Calculated properties

formula & symmetry & functional & remark & result \\
\hline
AuTeSe4 & #12 & r2SCAN+rVV10 & elastically unstable & ρ 6.89 g/cc \\
C12H16BN6NaS3 & #2 & r2SCAN+rVV10 & - & electron effective mass along an axis tilted 10 degrees from [110] 2.9 m₀; electron effective mass along an axis tilted 15 degrees from [1−1−1] 5.8 m₀; electron effective mass along an axis tilted 9 degrees from [1−11] 6.7 m₀ \\